{"formula": "reaction Co(EtCp)2* → Co(EtCp)* + (EtCp)* on Si-terminated CoSi2(111) precovered with 2.7 N(CH3)2 per nm²", "case": "lateral cell area: 1.49 nm²", "xc": "rev-vdW-DF2", "length of the breaking Co-C bond in the transition state [angstrom]": 2.42, "ν_imag of the transition state (magnitude, slab frozen) [cm^-1]": 67, "total net Bader charge of the adsorbed species in the TS geometry [e]": -0.49, "ZPE(TS) − ZPE(reactant state) [eV]": -0.06}